First-principles data

formula	system	functional	remark	result
amorphous Ga-Zn oxide (Ga:Zn = 5:1)	Ga atom (bonded to 4 O; to 5 O without the defect; 3.99 Å from the defect) at an O vacancy (charge +2; the missing O was bonded to 3 Ga; nearest metals Ga at 2.0 Å, Ga at 2.2 Å, Ga at 2.2 Å, Ga at 3.1 Å and Ga at 3.6 Å)	HSE06 on r2SCAN geometries	such values missed their lab check; a learned potential made the glass	quadrupole coupling C_Q of ⁷¹Ga -27.7 MHz
amorphous Ga2O3	Ga atom (bonded to 4 O; to 5 O without the defect; 2.03 Å from the defect) at an O vacancy (charge +2; the missing O was bonded to 3 Ga; nearest metals Ga at 1.9 Å, Ga at 1.9 Å, Ga at 2.0 Å, Ga at 3.1 Å and Ga at 3.2 Å)	LAK on r2SCAN geometries	such values missed their lab check; a learned potential made the glass	quadrupole coupling C_Q of ⁷¹Ga 16.9 MHz
amorphous indium gallium oxide with an atomic In:Ga ratio of 1:5	Ga atom (bonded to 4 O; 3.83 Å from the defect) at an O vacancy with one H 2.2 Å away (charge -1; as H on metal; the missing O was bonded to 3 Ga; the metals nearest to the vacant site are Ga at 1.5 Å, Ga at 1.6 Å, Ga at 2.2 Å, In at 3.2 Å and Ga at 3.4 Å)	HSE06 on r2SCAN geometries	such values missed their lab check; a learned potential made the glass; metals trap two of the electrons, and in HSE06 such forms are almost never as stable as charge +1	quadrupole coupling C_Q of ⁷¹Ga 19.2 MHz
amorphous Ga-Zn oxide (Ga:Zn = 2:1)	Ga atom (bonded to 4 O; 2.44 Å from the defect) at an O vacancy holding two H (charge +2; as one H on metal and a hydroxyl; the missing O was bonded to 2 Ga and 1 Zn; nearest metals Ga at 1.8 Å, Ga at 1.9 Å, Zn at 3.2 Å, Ga at 3.4 Å and Ga at 3.5 Å)	r²SCAN	such values missed their lab check; a learned potential made the glass	quadrupole coupling C_Q of ⁷¹Ga 13.9 MHz; field-gradient asymmetry η 0.38